| Formula | Space group | Functional | Volume [Å³ per atom] |
|---|---|---|---|
| ordered Cs<sub>0.5</sub>K<sub>0.5</sub>HBr<sub>2</sub> | I422 | PET-MAD-S 1.6 (machine-learned potential) | 32 |